Mg<sub>4</sub>LaAl<sub>3</sub> (P4/mmm, #123) by DFT (LDA) => mean density of states in a window of roughly ±0.2 eV centred on E<sub>F</sub> 0.387 states/eV per atom
In3Ga4SbAs6 (Cm), -2% biaxial strain in the (001) plane by PET-OMat-S (machine-learned potential) => volume per atom 26.3 A^3/atom